- Ag3TaS3Te in No. 160: HSE06 formation energy -0.55 eV per atom
- Mo6NiGa in Pm-3: LDA formation energy -0.09 eV per atom
- Ga3AlN2As2 in Pm: HSE06 (remark: doubtful: it includes the strain energy of another functional's geometry) formation energy -0.38 eV per atom
- C8H7ClO2Ru in No. 2: r2SCAN+rVV10 formation energy -0.31 eV per atom
- Ti2NbCo3 in No. 38: PBEsol formation energy 0.05 eV per atom
- ZnTiGa2 in No. 123: PBEsol formation energy -0.43 eV per atom
- BaZnC2O6 in No. 166: r2SCAN-L (remark: doubtful: it includes the strain energy of another functional's geometry) formation energy -1.92 eV per atom
- bismuth selenide chloride in No. 11: LDA formation energy -0.76 eV per atom